We ran HSE06 ΔSCF on r²SCAN+rVV10 geometries on a C atom (in a molecule with no bond to the surface; bonded to 2 H, O and C; one of 2 alike) of intact adsorbed SiHMe(OEt)2 on (101) surface of α-cristobalite SiO₂ with a single-silanol density of 4.9 nm⁻² (adsorbate coverage of 0.61 per nm²) (remark: not checked against measurements) and found that its core-level C 1s binding-energy shift (relative to C bonded to 2 H, O and C in gaseous SiHMe(OEt)2) is 0.21 eV.

We ran r²SCAN ΔSCF on r²SCAN+rVV10 geometries on a C atom (bonded to 2 H, N and C; one of 2 alike) of intact adsorbed HNEt2 on amorphous HfO₂ bearing 6.7 OH groups per square nanometer (adsorbate coverage of 0.84 per nm²) (remark: not checked against measurements; one small patch, and a learned potential made the glass) and found that its core-level C 1s binding-energy shift (relative to C bonded to 2 H, N and C in gaseous HNEt2) is -0.89 eV, its initial-state part of the C 1s shift (relative to C bonded to 2 H, N and C in gaseous HNEt2) is 0.49 eV and its final-state (screening) part of the C 1s shift (relative to C bonded to 2 H, N and C in gaseous HNEt2) is -1.38 eV.

When a C atom (in C4H12NSi; bonded to 2 H, N and C; one of 2 alike) of the adsorbed product of the step O-H* + SiH2(NEt2)2 → O-SiH2(NEt2)* + HNEt2 on chlorinated alpha-Al₂O₃ (0001) with 5.1 terminal Cl per nm² plus 5.1 bridging OH per nm² (adsorbate coverage of 0.73 per nm²) is calculated with PBEsol ΔSCF on r²SCAN+rVV10 geometries (remark: not checked against measurements; the product may have lower forms), the C 1s XPS binding-energy shift from gaseous BDEAS C bonded to 2 H, N and C is 0.48 eV.

We ran PBEsol ΔSCF on HSE06 geometries on a C atom (bonded to 3 Si at 1.88 to 1.91 Å and 1 P at 1.89 Å; bonded to the added P; 1.3 Å into the 4H-SiC from the interface at the Si face (0001) of 4H-SiC) at a C dangling bond (backed by three C, a C on a Si site of the top layer) with P in place of the C (charge 0; 0.6 Å into the 4H-SiC from the interface at the Si face (0001) of 4H-SiC) in a stack of atomistic model 4 of SiO₂ on the basal planes of 4H-SiC (remark: atoms' shifts narrowly missed their lab check; one small model of the interface) and found that its C 1s core-level shift relative to the mean binding energy inside defect-free 4H-SiC is 0.39 eV, its C 1s initial-state shift with respect to the average binding energy in the interior of the 4H-SiC without the defect is 0.35 eV and its C 1s CLS, final-state part (ref. mean line inside defect-free 4H-SiC) is 0.04 eV.